crystal  space group  system  functional  remark  result
trinickel disulfide (Ni3S2)  R32  (0001) face, 9.3 Å slab  MACE-MPA-0 (machine-learned potential)  -  surface energy 1.2 J/m2
ScInAlGaO6  R3  -  DFT-LDA  doubtful: it includes the strain energy of another functional's geometry  energy of mixing from ScInAl2O6 and ScInGa2O6 in the R3 structure 1.135 meV/atom